Simulation summary

compound	system	functional	shortest bond length Si-Co [Å]	longest bond length Si-Co [Å]	bond length Si-Si [Å]	bond length Si-N (to the adsorbate) [Å]
pristine CoSi<sub>2</sub>(111) terminated by a complete Si–Co–Si triple layer	surface Si atom (bonded to 3 Co and Si, and to N of the adsorbate; level with the adsorbate-free surface's top heavy atom; one of 2 alike) beside intact adsorbed SiMe2(NMe2)2, surface concentration Γ = 0.91 nm⁻²	r2SCAN+rVV10	2.28	2.29	2.56	2.11